Computed values

r²SCAN gives an ultrathin sheet of Mn1 P2 S1 Se5 Sn1 (remark: doubtful: it includes the strain energy of another functional's geometry) an enthalpy of mixing from the two-dimensional end members MnP2SnS6 and MnP2SnSe6 of the same structure type of 1.435 meV/atom.